Calculated properties

Task: estimate the result of a mean-field microkinetic model on rev-vdW-DF2 (worse than guessing on published processes) for thermal ALD of TiN on N/Ti-terminated TiN(100) using Ti(C6H6)2, NH3 and H2 in sequence (doses: 10 Pa for 2 s then 100 Pa for 10 s then 100 Pa for 10 s, with 5 s purges) (remark: this model missed its lab check; the model lacks some of a nitride's states, so a lack of growth may be false; growth from the precursor alone may be false; the model has no sink for the precursor's carbon, so any that stays limits growth; self-limited growth).
Answer: net number of N atoms deposited per unit area per cycle at 300 °C 0.21 atoms/nm², net number of Ti atoms deposited per unit area per cycle at 300 °C 0.21 atoms/nm², net number of N atoms deposited per unit area per cycle at 400 °C 0.64 atoms/nm² and net number of Ti atoms deposited per unit area per cycle at 400 °C 0.64 atoms/nm²